Simulation summary

With r2SCAN meta-GGA, we obtain for Sr4HfZr3O12 in P-1, No. 2 a square root of the per-axis mean-square displacement (MSD) of Sr at 0 K of 0.041 Å, a square root of the per-axis mean-square displacement (MSD) of Hf at 0 K of 0.027 Å, a square root of the per-axis mean-square displacement (MSD) of Zr at 0 K of 0.032 Å and a square root of the per-axis mean-square displacement (MSD) of O at 0 K of 0.060 Å.
Calculations on Y2Co(SO4)2(TeO3)2 in P-1, No. 2 with r²SCAN+U yield a square root of the per-axis mean-square displacement (MSD) of Y at 0 K of 0.037 Å, a square root of the per-axis mean-square displacement (MSD) of Co at 0 K of 0.041 Å, a square root of the per-axis mean-square displacement (MSD) of Te at 0 K of 0.035 Å, a square root of the per-axis mean-square displacement (MSD) of S at 0 K of 0.042 Å and a square root of the per-axis mean-square displacement (MSD) of O at 0 K of 0.062 Å.
With r²SCAN+U, we obtain for NiU2O6 in P321 a square root of the per-axis mean-square displacement (MSD) of Ni at 0 K of 0.040 Å, a square root of the per-axis mean-square displacement (MSD) of U at 0 K of 0.026 Å and a square root of the per-axis mean-square displacement (MSD) of O at 0 K of 0.059 Å.
With r²SCAN+U, we obtain for CoGeRuO6 in P-31c, No. 163 a square root of the per-axis mean-square displacement (MSD) of Co at 0 K of 0.040 Å, a square root of the per-axis mean-square displacement (MSD) of Ge at 0 K of 0.036 Å, a square root of the per-axis mean-square displacement (MSD) of Ru at 0 K of 0.031 Å and a square root of the per-axis mean-square displacement (MSD) of O at 0 K of 0.052 Å.
With r2SCAN meta-GGA, we obtain for Nb3B4 in Immm, No. 71 a square root of the per-axis mean-square displacement (MSD) of Nb at 0 K of 0.029 Å and a square root of the per-axis mean-square displacement (MSD) of B at 0 K of 0.053 Å.
With r²SCAN+rVV10, we obtain for Na2Te in Fm-3m a square root of the per-axis mean-square displacement (MSD) of Na at 0 K of 0.075 Å and a square root of the per-axis mean-square displacement (MSD) of Te at 0 K of 0.045 Å.
Calculations on CaGa2Te4 in Cccm, No. 66 with r²SCAN+rVV10 yield a square root of the per-axis mean-square displacement (MSD) of Ca at 0 K of 0.063 Å, a square root of the per-axis mean-square displacement (MSD) of Ga at 0 K of 0.046 Å and a square root of the per-axis mean-square displacement (MSD) of Te at 0 K of 0.041 Å.
Calculations on cubic NiS2 with r2SCAN meta-GGA yield a square root of the per-axis mean-square displacement (MSD) of Ni at 0 K of 0.043 Å and a square root of the per-axis mean-square displacement (MSD) of S at 0 K of 0.046 Å.
With r²SCAN+rVV10, we obtain for P2S7 in P21/c a square root of the per-axis mean-square displacement (MSD) of P at 0 K of 0.054 Å and a square root of the per-axis mean-square displacement (MSD) of S at 0 K of 0.064 Å.
With r²SCAN+rVV10, we obtain for AgAlTe2 in I-42d a square root of the per-axis mean-square displacement (MSD) of Ag at 0 K of 0.053 Å, a square root of the per-axis mean-square displacement (MSD) of Al at 0 K of 0.055 Å and a square root of the per-axis mean-square displacement (MSD) of Te at 0 K of 0.042 Å.
With r2SCAN meta-GGA, we obtain for Ba3MgGe2 in Ibam, No. 72 a square root of the per-axis mean-square displacement (MSD) of Ba at 0 K of 0.045 Å, a square root of the per-axis mean-square displacement (MSD) of Mg at 0 K of 0.064 Å and a square root of the per-axis mean-square displacement (MSD) of Ge at 0 K of 0.049 Å.
With r2SCAN meta-GGA, we obtain for TlTaS3 in Pnma, No. 62 a square root of the per-axis mean-square displacement (MSD) of Tl at 0 K of 0.050 Å, a square root of the per-axis mean-square displacement (MSD) of Ta at 0 K of 0.036 Å and a square root of the per-axis mean-square displacement (MSD) of S at 0 K of 0.053 Å.
Calculations on TiIrZnAl in F-43m, No. 216 with r2SCAN meta-GGA yield a square root of the per-axis mean-square displacement (MSD) of Ti at 0 K of 0.040 Å, a square root of the per-axis mean-square displacement (MSD) of Ir at 0 K of 0.030 Å, a square root of the per-axis mean-square displacement (MSD) of Zn at 0 K of 0.047 Å and a square root of the per-axis mean-square displacement (MSD) of Al at 0 K of 0.049 Å.
With r2SCAN meta-GGA, we obtain for LaAsO3 in P21/c a square root of the per-axis mean-square displacement (MSD) of La at 0 K of 0.034 Å, a square root of the per-axis mean-square displacement (MSD) of As at 0 K of 0.037 Å and a square root of the per-axis mean-square displacement (MSD) of O at 0 K of 0.062 Å.
Calculations on Sc3Ni2Si3 in Cmcm with r2SCAN meta-GGA yield a square root of the per-axis mean-square displacement (MSD) of Sc at 0 K of 0.044 Å, a square root of the per-axis mean-square displacement (MSD) of Ni at 0 K of 0.043 Å and a square root of the per-axis mean-square displacement (MSD) of Si at 0 K of 0.048 Å.
Calculations on K2SnAs2S6 in P-3, No. 147 with r²SCAN+rVV10 yield a square root of the per-axis mean-square displacement (MSD) of K at 0 K of 0.069 Å, a square root of the per-axis mean-square displacement (MSD) of Sn at 0 K of 0.039 Å, a square root of the per-axis mean-square displacement (MSD) of As at 0 K of 0.046 Å and a square root of the per-axis mean-square displacement (MSD) of S at 0 K of 0.059 Å.
Calculations on Ti2GeSi3 in Pmmn, No. 59 with r2SCAN meta-GGA yield a square root of the per-axis mean-square displacement (MSD) of Ti at 0 K of 0.039 Å, a square root of the per-axis mean-square displacement (MSD) of Ge at 0 K of 0.038 Å and a square root of the per-axis mean-square displacement (MSD) of Si at 0 K of 0.048 Å.
With r2SCAN meta-GGA, we obtain for UFe2Ge2 in I4/mmm, No. 139 a square root of the per-axis mean-square displacement (MSD) of U at 0 K of 0.033 Å, a square root of the per-axis mean-square displacement (MSD) of Fe at 0 K of 0.049 Å and a square root of the per-axis mean-square displacement (MSD) of Ge at 0 K of 0.043 Å.
Calculations on AgCr2Se4 in Fd-3m, No. 227 with r2SCAN meta-GGA yield a square root of the per-axis mean-square displacement (MSD) of Ag at 0 K of 0.044 Å, a square root of the per-axis mean-square displacement (MSD) of Cr at 0 K of 0.045 Å and a square root of the per-axis mean-square displacement (MSD) of Se at 0 K of 0.042 Å.
With r²SCAN+rVV10, we obtain for K6MnTe4 in P63mc, No. 186 a square root of the per-axis mean-square displacement (MSD) of K at 0 K of 0.069 Å, a square root of the per-axis mean-square displacement (MSD) of Mn at 0 K of 0.052 Å and a square root of the per-axis mean-square displacement (MSD) of Te at 0 K of 0.047 Å.
Calculations on Ba2NCl in R-3m, No. 166 with r²SCAN+rVV10 yield a square root of the per-axis mean-square displacement (MSD) of Ba at 0 K of 0.040 Å, a square root of the per-axis mean-square displacement (MSD) of N at 0 K of 0.079 Å and a square root of the per-axis mean-square displacement (MSD) of Cl at 0 K of 0.063 Å.
Calculations on Ca2ZrS4 in Pbam, No. 55 with r2SCAN meta-GGA yield a square root of the per-axis mean-square displacement (MSD) of Ca at 0 K of 0.055 Å, a square root of the per-axis mean-square displacement (MSD) of Zr at 0 K of 0.043 Å and a square root of the per-axis mean-square displacement (MSD) of S at 0 K of 0.052 Å.
With r²SCAN+U, we obtain for NaFePO4 in Pnma, No. 62 a square root of the per-axis mean-square displacement (MSD) of Na at 0 K of 0.064 Å, a square root of the per-axis mean-square displacement (MSD) of Fe at 0 K of 0.043 Å, a square root of the per-axis mean-square displacement (MSD) of P at 0 K of 0.040 Å and a square root of the per-axis mean-square displacement (MSD) of O at 0 K of 0.057 Å.
With r²SCAN+rVV10, we obtain for MgCdZn2Se4 in I-42m, No. 121 a square root of the per-axis mean-square displacement (MSD) of Mg at 0 K of 0.060 Å, a square root of the per-axis mean-square displacement (MSD) of Cd at 0 K of 0.046 Å, a square root of the per-axis mean-square displacement (MSD) of Zn at 0 K of 0.050 Å and a square root of the per-axis mean-square displacement (MSD) of Se at 0 K of 0.044 Å.